DFT results

| Compound | Symmetry | Case | Functional | Remark | Result | experimental value |
|---|---|---|---|---|---|---|
| MnNi₄ | Cmmm | - | r2SCAN | - | max. atomic moment 3.54 μ_B; magnetisation μ0M 1.33 T; absolute value of the spin polarization at EF 45 %; E(lowest non-FM order) − E(FM) 32 meV per magnetic atom | Ni0.8Mn0.2 (alloy): ordered moment 0.98 μB (for Mn, 96 K, in 20 kOe field, neutron diffuse scattering), saturation moment per atom 0.43 μB (96 K, at elevated temperature, not extrapolated to 0 K, magnetization) |
| Y4InN3 | P63/mmc | (10-12) surface | r2SCAN | - | specific surface energy 1.4 J m-2 | - |
| Na₂Mg₅In₃ | I4/mmm | - | r2SCAN | - | λep⟨(ħω)²⟩ in r²SCAN, including any correction for spin–orbit coupling 67 meV²; α²F-weighted log-average phonon energy from r2SCAN, including any correction for SOC 9.9 meV | - |
| RbGeB₃O₇ | Pna2₁ | (1 1 0) slab | r2SCAN | - | specific surface energy 0.5 J m-2 | - |
| ZnTe | F4̄3m | temperature: 900, bands: hse06, carriers: electrons, doping: 19 | perturbation theory (r2SCAN) | - | ε_inf specified in the AMSET settings 7.8 | - |
| NiV₃O₈ | P1 | - | Boltzmann equation in r2SCAN+U | - | relative contribution of phonon coherences to the lattice thermal conductivity at 300 K (BTE, r2SCAN+U) 12.00 %; mean relative phonon linewidth at 300 K (r2SCAN+U) 3.3 % | - |
| ordered CuAlTe₀.₅S₁.₅ | C2 | - | TASK | - | computed energy difference ΔEg between the smallest direct and fundamental band gaps in TASK 0.00 eV | - |
| EuAl₂S₄ | Cccm | - | r2SCAN | the magnetic order is undecided | max. atomic moment 6.89 μ_B; magnetisation μ0M 0.51 T; E(lowest non-FM order) − E(FM) 0.0 meV per magnetic atom | - |
| Ag₃TaTe₂Se₂ | Cmm2 | - | HSE06 | - | computed band gap 2.0 eV | - |
| Sc5SiTe5 | C2/m | (101) surface | r2SCAN+rVV10 | - | work function φ 4.1 eV | - |
| cubic AlSb | - | - | HSE06 | - | largest eigenvalue of the κl tensor at 300 K (HSE06 + BTE) 60.69 W/m·K | - |
| Mg₂ZnS₃ | Cmc2₁ | - | G0W0 with the Wannier-Mott model (from r2SCAN) | with the binding by the Wannier-Mott model | computed optical energy gap from BSE on top of G0W0 4.79 eV; lowest direct excitonic transition energy from G₀W₀ and the Bethe–Salpeter equation 4.79 eV | - |
| FeVMoO₇ | P1̄ | - | r2SCAN+U+rVV10 | - | calculated density 3.72 g/cm³; energy above the convex hull of competing phases 15 meV/atom | - |
| Hf₃MoZn₂ | P3̄m1 | - | r2SCAN | - | computed band gap 0.0 eV | - |
| Mg2ZnTe3 | Cc | - | r2SCAN+rVV10 | - | r2SCAN-BTE phonon thermal conductivity at 300 K, maximised over all directions 10.73 W/m·K | - |
| SmMoO4F | P21/c | - | r2SCAN | - | shear modulus 36 GPa; E 94 GPa | - |